## bare alpha-Al2O3 (0001), surface O atom (bonded to 3 Al, and to Hf of the adsorbate; 0.1 Å below the adsorbate-free surface's top heavy atom; one of 3 alike) beside intact adsorbed HfCl4, coverage 0.73 per nm²
r2SCAN on r2SCAN+rVV10 geometries results
remark: at best metastable, as a reacted form is lower
atoms-in-molecules (AIM) charge on O in the ground state: -1.57 e
q_Bader(O) with the core hole (hole charge included): -0.93 e
max–min spread in initial-state O 1s chemical shifts among like atoms: 0.34 eV

## dissociation of adsorbed CH2CHC to adsorbed CHCHC and H on Sc/Si-terminated ScSi(010) (unit cell with c < a < b)
harmonic transition-state theory on rev-vdW-DF2 results
remark: this method missed its lab check on barriers
200 °C forward rate constant, log10(k/s⁻¹): 5.2
300 °C forward rate constant, log10(k/s⁻¹): 6.5
400 °C forward rate constant, log10(k/s⁻¹): 7.4
common logarithm of the rate constant of the back reaction in s⁻¹ per site, at 300 °C and unit coverages: 4.1